First-principles data

With PBE+U, we obtain for orthorhombic CsFe3F10 (#28) a ΔH_f of -2.70 eV per atom.
Calculations on monoclinic SnSi7C8 (#8) with TPSS (remark: doubtful: it includes the strain energy of another functional's geometry) yield a ΔH_f of -0.18 eV per atom.
Calculations on hexagonal ZrMoN2 (#187) with LAK (remark: doubtful: it includes the strain energy of another functional's geometry) yield a ΔH_f of -0.96 eV per atom.
Calculations on hexagonal ReSbBr (#187) with rVV10 yield a ΔH_f of 0.48 eV per atom.
With WC, we obtain for orthorhombic ZrNb3O8 (#47) (remark: doubtful: it includes the strain energy of another functional's geometry) a ΔH_f of -2.85 eV per atom.
With RPBE, we obtain for RuCoSi4 (R-3m) (remark: doubtful: it includes the strain energy of another functional's geometry) a ΔH_f of -0.28 eV per atom.
With DFT (LDA), we obtain for Sr2ZrSnO6 (P4/mcc) (remark: doubtful: it includes the strain energy of another functional's geometry) a ΔH_f of -3.18 eV per atom.
Calculations on trigonal Ga3Al3As2PSb3 (#157) (P31m chemical order, 33% hetero-pairs) with PBE+D3(BJ) (remark: doubtful: it includes the strain energy of another functional's geometry) yield a ΔH_f of -0.20 eV per atom.
With PET-OMAD-S (machine-learned potential), we obtain for trigonal Pb3ZnSe4 (#156) a ΔH_f of -0.37 eV per atom.
Calculations on orthorhombic Pb2HfTiO6 (#25) with BLYP (remark: doubtful: it includes the strain energy of another functional's geometry) yield a ΔH_f of -2.51 eV per atom.
Calculations on monoclinic Hf2TaNb2C5 (#12) with DFT (PBEsol) yield a ΔH_f of -0.83 eV per atom.
Calculations on rhombohedral La2GaYO6 (#148) with DFT (PBE) yield a ΔH_f of -3.01 eV per atom.
With rev-vdW-DF2, we obtain for SiGe2C (P3m1) a ΔH_f of 0.65 eV per atom.
With PET-OMAD-S (machine-learned potential), we obtain for rhombohedral GaAlNP (#160) a ΔH_f of -0.42 eV per atom.
Calculations on rhombohedral Au5Zn (#155) with PET-OMat-S (machine-learned potential) yield a ΔH_f of -0.09 eV per atom.
With DFT (PBEsol), we obtain for hexagonal WAl5 (#182) (remark: doubtful: it includes the strain energy of another functional's geometry) a ΔH_f of -0.16 eV per atom.
Calculations on rhombohedral Ga7AlSb2As6 (#146) with DFT (PBE) (remark: doubtful: it includes the strain energy of another functional's geometry) yield a ΔH_f of -0.16 eV per atom.
With PBE+D3(BJ), we obtain for hexagonal TlGaSeTe (#187) a ΔH_f of -0.19 eV per atom.
With PBE+U, we obtain for trigonal NaYCr3O8 (#156) a ΔH_f of -2.31 eV per atom.
With rev-vdW-DF2, we obtain for tetragonal InGaTe2 (#130) a ΔH_f of -0.29 eV per atom.
With MACE-MPA-0 (machine-learned potential), we obtain for a two-dimensional crystal of Ga2Se2Te a ΔH_f of -0.36 eV per atom.
With DFT (PBE), we obtain for cubic Ca6Mg17Mn6 (#225) a ΔH_f of 0.10 eV per atom.
With PET-OMat-S (machine-learned potential), we obtain for monoclinic Li4LaNbN4 (#10) a ΔH_f of -0.86 eV per atom.
Calculations on trigonal Sn3SSe2 (#164) with DFT (PBE) yield a ΔH_f of -0.42 eV per atom.